Compound; Case; Theory; Remark; Infrared intensity (per cell, field normal to the surface) [km/mol]
hydroxylated α-cristobalite SiO₂(101) (single silanols, 4.9 OH/nm²); "band of the bend of OH bonded to Si (mixed with the Si-O stretch of OH bonded to Si; the higher in wavenumber of 2 such; one mode per cell) at the reacting site before the step O-HfCl3* + tBuOH → O-HfCl2(OtBu)* + HCl (earlier: HfCl4 binds at O-H and loses Cl as HCl), 1.6 nm² cell"; r2SCAN+rVV10; not checked against measurements; 59